Within r²SCAN+rVV10, orthorhombic Cs$_2$Se$_3$ (space group #44) is found to have an enthalpy of formation of -0.98 eV/atom.
cubic AlPtIrLi (space group #216) was studied in PBEsol, where its enthalpy of formation equals -0.76 eV/atom.
tetragonal Al$_2$Cu$_2$La (space group #139) was studied in PBEsol, where its enthalpy of formation equals -0.38 eV/atom.
tetragonal WRaO$_4$ (space group #141) was studied in r2SCAN, where its enthalpy of formation equals -2.78 eV/atom.
Ca2LaPd2 (space group R-3) was studied in r2SCAN, where its enthalpy of formation equals -0.64 eV/atom.
monoclinic AsSeI (space group #14) was studied in r²SCAN+D4, where its enthalpy of formation equals -0.18 eV/atom.
LiCrTeSe (space group R3m) was studied in r²SCAN+rVV10, where its enthalpy of formation equals -0.90 eV/atom.
Within r2SCAN, tetragonal TaO$_2$ (space group #141) is found to have an enthalpy of formation of -2.78 eV/atom.
orthorhombic Nb$_5$B$_3$C (space group #63) was studied in r2SCAN, where its enthalpy of formation equals -0.68 eV/atom.
Within r²SCAN+rVV10, monoclinic KB$_3$O$_5$ (space group #5) is found to have an enthalpy of formation of -2.56 eV/atom. Experiment gives K2B6O10 (phase not stated) a formation enthalpy of -1107.4 kcal/mol (polycrystal, 298 K, solution calorimetry).
tetragonal Y$_4$CS$_3$ (space group #139) was studied in r2SCAN, where its enthalpy of formation equals -1.89 eV/atom.
cubic RhMg$_2$P (space group #225) was studied in r2SCAN, where its enthalpy of formation equals -0.28 eV/atom.
Within r²SCAN+D4, tetragonal LaSCl (space group #129) is found to have an enthalpy of formation of -2.67 eV/atom.
orthorhombic Sc$_2$LuCs$_3$O$_6$ (space group #33) was studied in r2SCAN, where its enthalpy of formation equals -2.89 eV/atom.
Within PBEsol, orthorhombic Ta$_{15}$HfO$_{35}$ (space group #38) is found to have an enthalpy of formation of -2.78 eV/atom.
Within r2SCAN, 1T-RhTe$_2$ (space group #164) is found to have an enthalpy of formation of -0.43 eV/atom.
orthorhombic AuLaSe$_2$ (space group #57) was studied in r2SCAN, where its enthalpy of formation equals -1.49 eV/atom.
Within HSE06, cubic MoCuCsO$_4$ (space group #216) is found to have an enthalpy of formation of -1.71 eV/atom.
Within r²SCAN+D4, trigonal GaNH$_2$ (space group #156) is found to have an enthalpy of formation of -0.32 eV/atom.
Within r²SCAN+rVV10, Y3ScS2Cl4 (space group P3m1) is found to have an enthalpy of formation of -2.36 eV/atom.
orthorhombic AuCs$_3$CN$_2$ (space group #47) was studied in r²SCAN+rVV10, where its enthalpy of formation equals -0.51 eV/atom.
Within r²SCAN+rVV10, monoclinic Cs$_4$OCl$_2$ (space group #12) is found to have an enthalpy of formation of -1.83 eV/atom.
Within r2SCAN, orthorhombic Ti$_2$Al$_5$NaO$_{12}$ (space group #55) is found to have an enthalpy of formation of -3.23 eV/atom.
triclinic SnBF$_5$ (space group #2) was studied in r2SCAN, where its enthalpy of formation equals -2.80 eV/atom.
tetragonal ZnSm$_2$Ge$_2$ (space group #127) was studied in r2SCAN, where its enthalpy of formation equals -0.79 eV/atom.
Within r2SCAN, monoclinic GaAsP$_2$O$_8$ (space group #5) is found to have an enthalpy of formation of -2.06 eV/atom.
Within r²SCAN+rVV10, anti-Ruddlesden–Popper Ba$_4$As$_2$O (space group #139) is found to have an enthalpy of formation of -1.80 eV/atom.
Within r2SCAN, tetragonal PbPt$_3$P (space group #99) is found to have an enthalpy of formation of -0.42 eV/atom.
Within r2SCAN, orthorhombic PtNiY$_2$Ca$_4$ (space group #38) is found to have an enthalpy of formation of -0.33 eV/atom.
ZrAl3-type InPd$_3$ (space group #139) was studied in r2SCAN, where its enthalpy of formation equals -0.50 eV/atom.
Within r²SCAN+rVV10, hexagonal ThRb$_2$F$_6$ (space group #189) is found to have an enthalpy of formation of -3.92 eV/atom.
Within r²SCAN+rVV10, rhombohedral AlInAs$_2$ (space group #160) is found to have an enthalpy of formation of -0.46 eV/atom.